Computed values

gaseous YI2(OH), name: hydroxodiiodoyttrium by B2GP-PLYP-D3(BJ)//ωB97X-D3(BJ) (remark: not checked against measurements; probably a little low, as the bonds to iodine come out too short) => EA (vertical) 1.10 eV, vertical electron detachment energy of the anion 1.37 eV
amorphous Ga-Zn oxide (Ga:Zn = 5:1), Ga atom (bonded to 4 O; 3.04 Å from the defect) at an O vacancy holding one H (charge +1; as H on metal; the missing O was bonded to 3 Ga; nearest metals Ga at 1.7 Å, Ga at 1.8 Å, Ga at 2.2 Å, Ga at 3.5 Å and Ga at 3.5 Å) by LAK on r²SCAN geometries (remark: such values missed their lab check; a learned potential made the glass) => C_Q (e²qQ/h) of ⁷¹Ga 19.9 MHz